We ran r²SCAN+U on TiCaF₄ (#166) (remark: the magnetic order is undecided) and found that its net moment is 0.3 μB/atom.

When IrBi₂O₇ (#7) is calculated with r²SCAN+rVV10, the energy of formation is -0.9 eV/atom.

When Au4MoO4 (P21/c) is calculated with r²SCAN, the energy of formation is -0.9 eV/atom.

When Li₅SbTe (#109) is calculated with a learned potential, on a structure that the potential relaxed and DFT didn't, the volume by a learned potential, on a structure that it relaxed and DFT didn't is 19.54 Å³ per atom, the formation energy by a learned potential, on a structure that it relaxed and DFT didn't is -0.920 eV per atom and the energy above rivals by a learned potential, on a structure that it relaxed and DFT didn't is 23 meV per atom.

We ran r²SCAN+rVV10 on the (20-1) surface of TaOI2Cl (C2/m) and found that its ionization energy is 6.3 eV.

We ran r²SCAN on PdFeW₂ (#123) and found that its volume is 14 Å³/atom.

When the (111) surface of V3O4 (I4/mmm) is calculated with r²SCAN, the work function is 4.4 eV.

We ran r²SCAN+rVV10 on Al₃BiO₆ (#36) and found that its density is 5.48 g/cm³ and its energy above competing phases is 30 meV/atom.

When Sc2Mg3Co3 (R-3m) is calculated with r²SCAN, the density is 4.18 g/cm³, the energy above competing phases is 176 meV/atom, the cohesive energy is 3.42 eV/atom and the states at Fermi level is 0.40 per eV per atom.

When Mo₄HfC₅ (#166) is calculated with r²SCAN, the shear modulus is 215 GPa and the Young's modulus is 531 GPa.

When RbInGeCl6 (Pc) is calculated with r²SCAN, the density is 2.89 g/cm³, the energy above competing phases is 79 meV/atom and the cohesive energy is 3.03 eV/atom.

We ran r²SCAN+rVV10 on InSn3 (P6/mmm) and found that its calculated band gap is 0.0 eV.